crystal & symmetry & functional & shear modulus [GPa] & Young's modulus [GPa] & Poisson ratio & density [g/cm³] & hydrostatic bulk modulus [GPa] & universal anisotropy index \\
\hline
OsDyB₄ & Pbam & r2SCAN meta-GGA & 196 & 466 & 0.19 & 10.8 & 248 & 0.05 \\
Dy₂O₂CN₂ & P3̄m1 & r2SCAN meta-GGA & 28.1 & 78.8 & 0.40 & 6.80 & 134 & 5.9 \\